DFT results

Q: What does r²SCAN on HSE06 geometries give for a technetium-on-hafnium substitution in m-HfO2 (charge +1, spin 1, about C1 symmetry, nucleus: O with 1 Tc at 1.99 Å and 2 Hf at 2.09 Å, 1.99 Å from the atom with the most spin) (remark: in a test radical the isotropic part was over 25% off the all-electron value)?
A: The isotropic ¹⁷O hyperfine coupling a is -4.37 MHz and the axial ¹⁷O hyperfine coupling b (A∥ = a + 2b) is -2.85 MHz.

Task: estimate the DD-PBE0 on HSE06 geometries result for N on O's site next to Si on Al's site in alpha-Al2O3 in R-3c (charge +1, spin 1/2, about C1 symmetry, nucleus: O with 1 Si at 1.86 Å and 3 Al at 1.89 to 2.01 Å, 2.56 Å from the atom with the most spin).
Answer: isotropic ¹⁷O hyperfine coupling a -8.58 MHz, axial ¹⁷O hyperfine coupling b (A∥ = a + 2b) -5.47 MHz, quadrupole coupling eQVzz/h of ¹⁷O 2.81 MHz and net spin on the atom (in its Voronoi cell) 0.029 electrons

Task: estimate the r²SCAN on HSE06 geometries result for the complex formed by Cl at the O position and Ge at the Zr position (Cl_O–Ge_Zr) in monoclinic zirconia in P21/c (charge 0, spin 1/2, on the O site with 3 Zr at a mean 2.09 Å, about C1 symmetry, nucleus: O with 1 Ge at 1.86 Å and 3 Zr at 2.15 to 2.29 Å, 1.86 Å from the atom with the most spin) (remark: this charge is never the stable one; in a test radical the isotropic part was over 25% off the all-electron value).
Answer: isotropic ¹⁷O hyperfine coupling a -46.2 MHz and axial ¹⁷O hyperfine coupling b (A∥ = a + 2b) -8.72 MHz